formula; symmetry; method; result
rhombohedral Ba₂SeS; R3̄m, #166; r2SCAN+rVV10; "average on-site harmonic force constant for barium 70 N/m; average on-site harmonic force constant for selenium 63 N/m; average on-site harmonic force constant for sulfur 58 N/m"
CoSi3P3; P21; DFT (r2SCAN); "average on-site harmonic force constant for cobalt 279 N/m; average on-site harmonic force constant for silicon 213 N/m; average on-site harmonic force constant for phosphorus 229 N/m"
monoclinic SnCdCu₂SeS₃; Cm, #8; DFT (r2SCAN); "average on-site harmonic force constant for copper 55 N/m; average on-site harmonic force constant for cadmium 90 N/m; average on-site harmonic force constant for tin 196 N/m; average on-site harmonic force constant for selenium 127 N/m; average on-site harmonic force constant for sulfur 134 N/m"
monoclinic PtLa₂CaO₆; P2₁/c, #14; DFT (r2SCAN); "average on-site harmonic force constant for calcium 193 N/m; average on-site harmonic force constant for lanthanum 168 N/m; average on-site harmonic force constant for platinum 649 N/m; average on-site harmonic force constant for oxygen 170 N/m"
monoclinic Fe₃O₁₆P₂; C2/m, #12; r2SCAN+U; "average on-site harmonic force constant for iron 205 N/m; average on-site harmonic force constant for phosphorus 917 N/m; average on-site harmonic force constant for oxygen 304 N/m"
Mg3MnTe4; Pmn21; r2SCAN+rVV10; "average on-site harmonic force constant for magnesium 79 N/m; average on-site harmonic force constant for manganese 88 N/m; average on-site harmonic force constant for tellurium 95 N/m"
tetragonal Sn₂Ba₃O₇; I4/mmm, #139; DFT (r2SCAN); "average on-site harmonic force constant for barium 109 N/m; average on-site harmonic force constant for tin 407 N/m; average on-site harmonic force constant for oxygen 153 N/m"
rhombohedral Rb₃CO₃F; R3̄c, #167; DFT (r2SCAN); "average on-site harmonic force constant for rubidium 44 N/m; average on-site harmonic force constant for carbon 833 N/m; average on-site harmonic force constant for oxygen 340 N/m; average on-site harmonic force constant for fluorine 53 N/m"
MgTa2O6; Pbcn; DFT (r2SCAN); "average on-site harmonic force constant for magnesium 145 N/m; average on-site harmonic force constant for tantalum 578 N/m; average on-site harmonic force constant for oxygen 254 N/m"
cubic CaFrBO₃; P2₁3, #198; DFT (r2SCAN); "average on-site harmonic force constant for francium 34 N/m; average on-site harmonic force constant for calcium 157 N/m; average on-site harmonic force constant for boron 604 N/m; average on-site harmonic force constant for oxygen 279 N/m"
cubic Bi₄Pt₃La₃; I4̄3d, #220; r2SCAN+rVV10; "average on-site harmonic force constant for lanthanum 80 N/m; average on-site harmonic force constant for platinum 72 N/m; average on-site harmonic force constant for bismuth 93 N/m"
monoclinic UCa₃O₆; P2₁/c, #14; DFT (r2SCAN); "average on-site harmonic force constant for calcium 128 N/m; average on-site harmonic force constant for uranium 684 N/m; average on-site harmonic force constant for oxygen 154 N/m"
rhombohedral Ga₃In₁₄Pt₂O₈F₁₅; R3̄, #148; DFT (r2SCAN); "average on-site harmonic force constant for platinum 308 N/m; average on-site harmonic force constant for indium 159 N/m; average on-site harmonic force constant for gallium 343 N/m; average on-site harmonic force constant for oxygen 191 N/m; average on-site harmonic force constant for fluorine 94 N/m"
BaGaAlS4; P4/nbm; r2SCAN+rVV10; "average on-site harmonic force constant for barium 68 N/m; average on-site harmonic force constant for gallium 189 N/m; average on-site harmonic force constant for aluminum 222 N/m; average on-site harmonic force constant for sulfur 138 N/m"
Zr3Cu4Ge2; P-62m; DFT (r2SCAN); "average on-site harmonic force constant for zirconium 157 N/m; average on-site harmonic force constant for copper 106 N/m; average on-site harmonic force constant for germanium 178 N/m"
Sm3Ga5O12; Ia-3d; DFT (r2SCAN); "average on-site harmonic force constant for samarium 231 N/m; average on-site harmonic force constant for gallium 320 N/m; average on-site harmonic force constant for oxygen 215 N/m"
hexagonal Ca₃BN₃; P6₃/m, #176; DFT (r2SCAN); "average on-site harmonic force constant for calcium 141 N/m; average on-site harmonic force constant for boron 346 N/m; average on-site harmonic force constant for nitrogen 229 N/m"
hexagonal GaFeNd₃S₇; P6₃, #173; DFT (r2SCAN); "average on-site harmonic force constant for neodymium 118 N/m; average on-site harmonic force constant for iron 65 N/m; average on-site harmonic force constant for gallium 194 N/m; average on-site harmonic force constant for sulfur 116 N/m"
hexagonal InRhLa; P6̄2m, #189; DFT (r2SCAN); "average on-site harmonic force constant for lanthanum 78 N/m; average on-site harmonic force constant for rhodium 51 N/m; average on-site harmonic force constant for indium 90 N/m"
rhombohedral IrGd₆O₁₂; R3̄, #148; DFT (r2SCAN); "average on-site harmonic force constant for gadolinium 223 N/m; average on-site harmonic force constant for iridium 662 N/m; average on-site harmonic force constant for oxygen 173 N/m"
alpha-Ga₂MnS₄; -; DFT (r2SCAN); "average on-site harmonic force constant for manganese 68 N/m; average on-site harmonic force constant for gallium 183 N/m; average on-site harmonic force constant for sulfur 141 N/m"
orthorhombic NbAg₃Te₂S₂; Cmm2, #35; r2SCAN+rVV10; "average on-site harmonic force constant for silver 71 N/m; average on-site harmonic force constant for niobium 298 N/m; average on-site harmonic force constant for tellurium 123 N/m; average on-site harmonic force constant for sulfur 146 N/m"
orthorhombic Rh₃BiO₆; Cmmm, #65; DFT (r2SCAN); "average on-site harmonic force constant for bismuth 169 N/m; average on-site harmonic force constant for rhodium 437 N/m; average on-site harmonic force constant for oxygen 233 N/m"
monoclinic Ag(C₄H₄N₂)(NO₂); C2/c, #15; r2SCAN+rVV10; "average on-site harmonic force constant for silver 74 N/m; average on-site harmonic force constant for carbon 820 N/m; average on-site harmonic force constant for oxygen 332 N/m; average on-site harmonic force constant for nitrogen 609 N/m; average on-site harmonic force constant for hydrogen 233 N/m"